Simulation summary

Compound & System & Theory & Remark & Result \\
\hline
vacancy-compensated Ba-doped Pca2₁ Hf0.5Zr0.5O2, Ba on 3.12% of cation sites and vacancies on 1.56% of O sites & single-domain (111) epitaxial film at 0% in-plane biaxial strain, single Zr16Hf15BaO63 SQS, 1 ∥ long axis, 3 ∥ polarization defined relative to the fluorite phase & LDA & not checked against measurements & piezoelectric stress coefficient e33 -1.69 C/m2; piezoelectric stress coefficient e31 -1.19 C/m2; piezoelectric stress coefficient e32 -1.70 C/m2; piezoelectric stress coefficient e15 -0.17 C/m2; piezoelectric stress coefficient e24 0.66 C/m2 \\
wurtzite GaN co-doped with Zn (4.17% of cation sites) and Ge (4.17% of cation sites) & cell and ions relaxed to zero stress, one Ga44Zn2Ge2N48 SQS cell, single ferroelectric domain & HSE06 & not checked against measurements & piezoelectric stress coefficient e33 0.76 C/m2; piezoelectric stress coefficient e31 -0.41 C/m2; piezoelectric stress coefficient e15 -0.29 C/m2; piezoelectric stress constant e31,f of a clamped thin film -0.60 C/m2 \\
wz-GaN with a cation-site La concentration of 33.3% & single-domain (0001) epitaxial film, +3% biaxial strain, alloy modeled by one Ga32La16N48 SQS & r2SCAN+rVV10 & not checked against measurements & piezoelectric stress coefficient e33 1.18 C/m2; piezoelectric stress coefficient e31 -0.71 C/m2; piezoelectric stress coefficient e15 -0.53 C/m2; piezoelectric stress constant e31,f of a clamped thin film -1.25 C/m2 \\
wz-Al0.67Sc0.33N with a cation-site B concentration of 8.33% & single-domain (0001) epitaxial film, -2% biaxial strain, alloy modeled by one Al28Sc16B4N48 SQS & r²SCAN & not checked against measurements & piezoelectric stress coefficient e33 1.61 C/m2; piezoelectric stress coefficient e31 -0.72 C/m2; piezoelectric stress coefficient e15 -0.39 C/m2; piezoelectric stress constant e31,f of a clamped thin film -1.58 C/m2 \\
wz-GaN with a cation-site Er concentration of 16.7% & cell and ions relaxed to zero stress, one Ga40Er8N48 SQS cell, single ferroelectric domain & r2SCAN+rVV10 & not checked against measurements & piezoelectric stress coefficient e33 1.30 C/m2; piezoelectric stress coefficient e31 -0.55 C/m2; piezoelectric stress coefficient e15 -0.33 C/m2; piezoelectric stress constant e31,f of a clamped thin film -1.07 C/m2 \\
wz-GaN with a cation-site B concentration of 4.17% & single-domain (0001) epitaxial film, +1% biaxial strain, alloy modeled by one Ga46B2N48 SQS & r²SCAN & not checked against measurements & piezoelectric stress coefficient e33 0.80 C/m2; piezoelectric stress coefficient e31 -0.29 C/m2; piezoelectric stress coefficient e15 -0.19 C/m2; piezoelectric stress constant e31,f of a clamped thin film -0.48 C/m2 \\
wz-GaN with a cation-site Lu concentration of 8.33% & single-domain (0001) epitaxial film, +1% biaxial strain, alloy modeled by one Ga44Lu4N48 SQS & r2SCAN+rVV10 & not checked against measurements & piezoelectric stress coefficient e33 1.22 C/m2; piezoelectric stress coefficient e31 -0.41 C/m2; piezoelectric stress coefficient e15 -0.24 C/m2; piezoelectric stress constant e31,f of a clamped thin film -0.80 C/m2 \\
Y,Ge-codoped polar orthorhombic (Pca2_1) Hf0.5Zr0.5O2 with Y on 6.25% and Ge on 3.12% of the cation sites and compensating vacancies on 1.56% of the O sites & zero external stress, one Zr15Hf14Y2GeO63 SQS supercell, one domain, index 1 for the long axis and 3 for the polar axis, pointing along P relative to fluorite & PBEsol & not checked against measurements; functionals disagree widely & piezoelectric stress coefficient e33 -1.25 C/m2 \\